derived from HSE06, and from the study of self-trapping (r²SCAN, with the carrier's self-interaction removed) run on α-LiAlH4 [P21/c] finished: calculated band gap less the depth of the self-trapped hole's level = 2.83 eV
derived from HSE06, and from the study of self-trapping (r²SCAN, with the carrier's self-interaction removed) run on orthorhombic NaMoO6As [Pna21] finished: calculated band gap less the depth of the self-trapped hole's level = 1.97 eV
derived from HSE06, and from the study of self-trapping (r²SCAN+rVV10, with the carrier's self-interaction removed) run on ScOBr [Pmmn] finished: calculated band gap less the depth of the self-trapped hole's level = 3.18 eV
derived from HSE06, and from the study of self-trapping (r²SCAN, with the carrier's self-interaction removed) run on tetragonal Y2Ba3O6 [I4/mmm] finished: calculated band gap less the depth of the self-trapped hole's level = 2.59 eV
derived from HSE06, and from the study of self-trapping (r²SCAN, with the carrier's self-interaction removed) run on Ba2Ca(BO3)2 [C2/m] finished: calculated band gap less the depth of the self-trapped hole's level = 3.98 eV
derived from HSE06, and from the study of self-trapping (r²SCAN, with the carrier's self-interaction removed) run on AlH3 [Pnnm] finished: calculated band gap less the depth of the self-trapped hole's level = 3.29 eV
derived from HSE06, and from the study of self-trapping (r²SCAN, with the carrier's self-interaction removed) run on Li4NCl [R-3m] finished: calculated band gap less the depth of the self-trapped hole's level = 2.16 eV